We ran DFT-PBEsol on monoclinic Li$_{5}$CuO$_{4}$ (C2/m) (remark: doubtful) and found that its mean electronic relative permittivity is 4.748 and its long-wavelength refractive index (mean over directions) is 2.179. When hexagonal LaYO$_{3}$ (P$\bar{6}$m2) is calculated with DFT (LDA), the mean electronic relative permittivity is 3.651, the long-wavelength refractive index (mean over directions) is 1.911 and the birefringence (extraordinary less ordinary index) is 0.257. We ran DFT-PBEsol on monoclinic BaCuBiSe$_{3}$ (P2$_{1}$/m) (remark: doubtful) and found that its mean electronic relative permittivity is 10.15, its mean lattice thermal conductivity at 300 K is 0.975 W/(m K), its mean lattice thermal conductivity at 300 K with a single isotope of each element is 0.977 W/(m K) and its long-wavelength refractive index (mean over directions) is 3.187. When tetragonal LiAsN$_{2}$ (I$\bar{4}$2d) is calculated with SOGGA11, the mean electronic relative permittivity is 4.981, the long-wavelength refractive index (mean over directions) is 2.232 and the birefringence (extraordinary less ordinary index) is 0.101. When GaO (Immm) is calculated with DFT-PBEsol, the mean electronic relative permittivity is 4.957 and the long-wavelength refractive index (mean over directions) is 2.227. We ran DFT-PBEsol on barium nickel oxide (BaNiO3) (P6_3mc) (uniaxial strain ε = +3% along [11-20]) (remark: doubtful) and found that its mean electronic relative permittivity is 6.254 and its long-wavelength refractive index (mean over directions) is 2.501. We ran DFT-PBEsol on tetragonal ordered Mg$_{0.25}$Cd$_{0.25}$Zn$_{0.5}$O (I$\bar{4}$2m) (remark: doubtful) and found that its mean electronic relative permittivity is 5.001, its mean lattice thermal conductivity at 300 K is 14.01 W/(m K), its lattice thermal conductivity across the c axis at 300 K is 14.90 W/(m K), its lattice thermal conductivity along the c axis at 300 K is 12.23 W/(m K), its mean lattice thermal conductivity at 300 K with a single isotope of each element is 14.69 W/(m K) and its long-wavelength refractive index (mean over directions) is 2.236. When triclinic ordered ZnAl$_{0.75}$Ga$_{0.25}$AsO (P1) is calculated with HLE16, the mean electronic relative permittivity is 6.611 and the long-wavelength refractive index (mean over directions) is 2.571. We ran DFT-PBEsol on Ba2BiTaO6 (R-3) and found that its mean electronic relative permittivity is 5.677, its long-wavelength refractive index (mean over directions) is 2.383 and its birefringence (extraordinary less ordinary index) is -0.029. When hexagonal ordered Fr$_{3}$OI$_{0.5}$Br$_{0.5}$ (P$\bar{6}$m2) is calculated with DFT-PBEsol, the mean electronic relative permittivity is 3.935 and the long-wavelength refractive index (mean over directions) is 1.984. When monoclinic BiNbO$_{4}$ (C2/c) is calculated with DFT (r2SCAN), the mean electronic relative permittivity is 6.145 and the long-wavelength refractive index (mean over directions) is 2.479. When trigonal CaMg$_{2}$S$_{3}$ (P$\bar{3}$m1) is calculated with AK13, the mean electronic relative permittivity is 4.276, the long-wavelength refractive index (mean over directions) is 2.068 and the birefringence (extraordinary less ordinary index) is 0.010. When monoclinic Ba$_{2}$Y$_{2}$O$_{5}$ (C2/m) (-4.5% uniaxial strain along [100]) is calculated with r²SCAN+D3(BJ)-ATM, the mean electronic relative permittivity is 3.952 and the long-wavelength refractive index (mean over directions) is 1.988. When triclinic Si$_{3}$CO$_{8}$ (P1) is calculated with DFT (r2SCAN), the mean electronic relative permittivity is 2.178 and the long-wavelength refractive index (mean over directions) is 1.476. We ran DFT-PBEsol on tetragonal LiCd$_{2}$GaSe$_{4}$ (I$\bar{4}$) (remark: doubtful) and found that its mean electronic relative permittivity is 6.805 and its long-wavelength refractive index (mean over directions) is 2.609. We ran r²SCAN+D3(BJ)-ATM on MgLu2SiO6 (R-3) and found that its mean electronic relative permittivity is 3.875, its long-wavelength refractive index (mean over directions) is 1.968 and its birefringence (extraordinary less ordinary index) is -0.035. We ran DFT-PBEsol on tetragonal ordered Mg$_{0.5}$Cd$_{0.5}$Se (P$\bar{4}$m2) (-1.5% biaxial strain in the (100) plane) (remark: doubtful) and found that its mean electronic relative permittivity is 6.005 and its long-wavelength refractive index (mean over directions) is 2.451. When rhombohedral Na$_{2}$LiAg$_{3}$C$_{6}$ (R32) is calculated with DFT (r2SCAN), the mean electronic relative permittivity is 3.577, the long-wavelength refractive index (mean over directions) is 1.891 and the birefringence (extraordinary less ordinary index) is 0.467. We ran PBEsol+D3(BJ)-ATM on monoclinic Na$_{2}$YScTe$_{4}$ (P2/m) (remark: doubtful) and found that its mean electronic relative permittivity is 9.063 and its long-wavelength refractive index (mean over directions) is 3.010. When monoclinic Rb$_{2}$SiF$_{2}$Cl$_{4}$ (C2/m) is calculated with DFT-PBEsol, the mean electronic relative permittivity is 2.470 and the long-wavelength refractive index (mean over directions) is 1.571. We ran DFT-PBEsol on LiNbO3-type ZnSnO3 (R3c) (+4.5% uniaxial strain along [1-100], other dimensions held) (remark: doubtful) and found that its mean electronic relative permittivity is 5.296 and its long-wavelength refractive index (mean over directions) is 2.301. We ran DFT-PBEsol on orthorhombic GaAsO$_{4}$ (C222$_{1}$) and found that its mean electronic relative permittivity is 2.940 and its long-wavelength refractive index (mean over directions) is 1.715. When cubic NaAgLiRhH$_{6}$ (F$\bar{4}$3m) is calculated with DFT-PBEsol, the mean electronic relative permittivity is 5.819, the long-wavelength refractive index (mean over directions) is 2.412 and the birefringence (extraordinary less ordinary index) is 0.000. When Rb2TeBr3Cl3 (Cm) is calculated with r²SCAN+D3(BJ)-ATM, the mean electronic relative permittivity is 3.441 and the long-wavelength refractive index (mean over directions) is 1.855. When orthorhombic Mg$_{2}$GaPN$_{4}$ (Pmn2$_{1}$) (-1.6% biaxial strain in the (001) plane) is calculated with AK13, the mean electronic relative permittivity is 4.047 and the long-wavelength refractive index (mean over directions) is 2.012. When Bi3SbO2Se4 (Cm) is calculated with DFT-PBEsol (remark: doubtful), the mean electronic relative permittivity is 15.22 and the long-wavelength refractive index (mean over directions) is 3.901. We ran r²SCAN+D3(BJ)-ATM on triclinic TlGaCl$_{3}$F$_{3}$ (P1) and found that its mean electronic relative permittivity is 3.583 and its long-wavelength refractive index (mean over directions) is 1.893. When Ba2BeN2 (I4/mmm) (+0.75% uniaxial strain along [100]) is calculated with PBEsol+D3(BJ) (remark: doubtful), the mean electronic relative permittivity is 6.848 and the long-wavelength refractive index (mean over directions) is 2.617. We ran DFT-PBEsol on orthorhombic Ti$_{3}$GeO$_{8}$ (Pmmm) and found that its mean electronic relative permittivity is 6.943 and its long-wavelength refractive index (mean over directions) is 2.635. When trigonal ordered Mg$_{0.25}$Cd$_{0.75}$S$_{0.75}$Se$_{0.25}$ (P3m1) is calculated with DFT-PBEsol (remark: doubtful), the mean electronic relative permittivity is 5.919 and the long-wavelength refractive index (mean over directions) is 2.433. When BaSr2SiO5 (Fmmm) is calculated with SG4, the mean electronic relative permittivity is 3.657 and the long-wavelength refractive index (mean over directions) is 1.912. We ran DFT-PBEsol on tetragonal Cu$_{2}$CdSiS$_{4}$ (I$\bar{4}$2m) (remark: doubtful) and found that its mean electronic relative permittivity is 7.871 and its long-wavelength refractive index (mean over directions) is 2.806.